DFT results

SOGGA11 gives orthorhombic Sr2RuCo3Ge4 (C222, #21) a density of states N(E) averaged over approximately E_F ± 0.4 eV of 0.634 states/eV per atom. optB86b-vdW gives Ga substituting for Co (Ga_Co) in orthorhombic Ca2CoC2N2 (Ibam, #72) (1-in-4 replacement) a density of states N(E) averaged over approximately E_F ± 0.4 eV of 0.237 states/eV per atom. GAM predicts that neutral Pd on the Zn site (Pd_Zn) (next to 1 Pd, 9 Zn and 2 Zr) in triclinic ZrPdZn11 (P-1, #2) (supercell of 26 atoms) has a density of states N(E) averaged over approximately E_F ± 0.4 eV of 0.343 states/eV per atom. DFT-HSE06 gives a neutral Sr monovacancy (V_Sr) (16-fold site) in rhombohedral SrPd2Ga (R-3m, #166) (supercell of 48 atoms) a density of states N(E) averaged over approximately E_F ± 0.4 eV of 0.343 states/eV per atom. LAK gives neutral Nb on the Hf site (Nb_Hf) in trigonal Hf2NbC3 (P-3m1, #164) (supercell of 24 atoms) a density of states N(E) averaged over approximately E_F ± 0.4 eV of 0.236 states/eV per atom. HSEsol predicts that neutral Se on the Te site (Se_Te) (next to 1 Ga and 5 In) in tetragonal In2GaTe2Se (I4mm, #107) (supercell of 30 atoms) has a density of states N(E) averaged over approximately E_F ± 0.4 eV of 0.383 states/eV per atom. DFT (LDA) gives Ga substituting for Ge (Ga_Ge) in rhombohedral Li2BaCd2Ge2 (R-3m, #166) (1-in-8 replacement) a density of states N(E) averaged over approximately E_F ± 0.4 eV of 0.292 states/eV per atom. HSE12s predicts that a neutral Si monovacancy (V_Si) (next to 3 Mo, 5 Si and 2 Ta) in monoclinic Ta2MoGe2Si4 (C2, #5) (supercell of 27 atoms) has a density of states N(E) averaged over approximately E_F ± 0.4 eV of 0.272 states/eV per atom. DFT-r2SCAN predicts that a neutral Sc monovacancy (V_Sc) (site 2 of 3) in tetragonal Sc5Ru4Ga (P4/mmm, #123) (supercell of 40 atoms) has a density of states N(E) averaged over approximately E_F ± 0.4 eV of 0.700 states/eV per atom. BEEF-vdW predicts that Fe6AlGe (P4/mmm) has a density of states N(E) averaged over approximately E_F ± 0.4 eV of 0.636 states/eV per atom, a spin polarization near the Fermi level of -51.03 % and a maximum site-projected spin moment of 2.340 μB. mBEEF predicts that a neutral Sn interstitial (Sn_i) in cubic K2TaSnO6 (Fm-3m, #225) (supercell of 30 atoms) has a density of states N(E) averaged over approximately E_F ± 0.4 eV of 0.088 states/eV per atom. DFT-PBEsol predicts that orthorhombic CaY2Au2AgIn3 (Imm2, #44) has a density of states N(E) averaged over approximately E_F ± 0.4 eV of 0.443 states/eV per atom.